Compound & Symmetry & Method & Density of states within about 0.4 eV of the Fermi level [states/eV per atom] \\
\hline
Ti₃Hf₂C₂N₃ & C2, monoclinic & DFT-PBEsol & 0.338 \\